Computed values

Crystal & Symmetry & Functional & Result \\
\hline
HfMo2O5 & P-1 & DFT (r2SCAN) & theoretical density 7.91 g/cm^3; energy relative to competing phases 158 meV/atom; E$_{coh}$ per atom 6.43 eV atom⁻¹ \\
Nb$_5$Si$_2$ & Cmmm, No. 65 & DFT (r2SCAN) & theoretical density 7.33 g/cm^3; energy relative to competing phases 92 meV/atom; E$_{coh}$ per atom 6.40 eV atom⁻¹; DOS at the Fermi level 0.63 per eV per atom \\